{"compound": "hexagonal gallium nitride", "system": "copper replacing gallium, charge +1, spin 3/2, about C3v symmetry, nucleus: Ga with 4 N at 1.94 to 1.96 Å, 6.37 Å from the atom with the most spin, mean of 6 alike", "method": "r2SCAN on HSE06 geometries", "remark": "the sign means little, as η is near 1", "nuclear quadrupole coupling constant (NQCC) of gallium-69 [MHz]": 2.19}